We ran DFT-r2SCAN on a Ga atom (bonded to 5 O; 3.78 Å from the defect) at an O vacancy with one H 3.0 Å away (charge -1; as H on metal; the missing O was bonded to 2 Ga and 1 Zn; the metals nearest to the vacant site are Zn at 1.8 Å, In at 2.0 Å, In at 2.5 Å, Ga at 3.3 Å and Ga at 3.5 Å) in non-crystalline In–Ga–Zn oxide with [In]:[Ga]:[Zn] = 2:3:1 (remark: not checked against measurements; a learned potential made the glass; metals trap two of the electrons, and in HSE06 such forms are almost never as stable as charge +1; includes a lasting rearrangement of the glass; without the cell's charged background, about 0.2 eV higher per unit of positive charge; with the core hole its sign may differ) and found that its initial-state gallium 1s core-electron binding energy minus its mean value in the film without defects is -0.06 eV and its initial-state Ga 1s core-level binding energy shift relative to the same atom in the defect-free structure is 0.09 eV.
When a Ga atom (bonded to 4 O; 3.19 Å from the defect) at interstitial H (charge -1; as H on metal; nearest metals In at 1.8 Å, In at 2.0 Å, In at 2.1 Å, Ga at 3.2 Å and In at 3.5 Å) in amorphous oxide of In and Ga in the atomic ratio 2:1 is calculated with DFT-r2SCAN (remark: not checked against measurements; a learned potential made the glass; usually not the lowest form at this charge; without the cell's charged background, about 0.2 eV higher per unit of positive charge; with the core hole its sign may differ), the initial-state gallium 1s core-electron binding energy minus its mean value in the film without defects is -0.31 eV and the initial-state Ga 1s core-level binding energy shift relative to the same atom in the defect-free structure is 0.04 eV.
We ran DFT-r2SCAN on a Ga atom (neighbours O at 1.85, 1.87 and 1.88 Å; H at 1.64 Å; nearest metal Zn at 3.07 Å; 1.64 Å from the defect) at an O vacancy holding one H (charge +1; as H on metal; the missing O was bonded to 1 Ga and 3 Zn; nearest metals Ga at 1.8 Å, Zn at 2.0 Å, Zn at 2.3 Å, Zn at 2.8 Å and Ga at 3.4 Å) in non-crystalline In–Ga–Zn oxide with [In]:[Ga]:[Zn] = 1:3:6 (remark: not checked against measurements; a learned potential made the glass; without the cell's charged background, about 0.2 eV higher per unit of positive charge; with the core hole its sign may differ) and found that its initial-state gallium 1s core-electron binding energy minus its mean value in the film without defects is 0.43 eV and its initial-state Ga 1s core-level binding energy shift relative to the same atom in the defect-free structure is 0.34 eV.
When a Ga atom (bonded to 5 O; to 4 O without the defect; 3.64 Å from the defect) at an O vacancy (charge 0; the missing O was bonded to 3 Ga; nearest metals Ga at 1.4 Å, Ga at 1.7 Å, Ga at 2.3 Å, Ga at 3.3 Å and Ga at 3.4 Å) in non-crystalline Ga2O3 is calculated with DFT-r2SCAN (remark: not checked against measurements; a learned potential made the glass; includes a lasting rearrangement of the glass; with the core hole its sign may differ), the initial-state gallium 1s core-electron binding energy minus its mean value in the film without defects is -0.04 eV and the initial-state Ga 1s core-level binding energy shift relative to the same atom in the defect-free structure is -0.18 eV.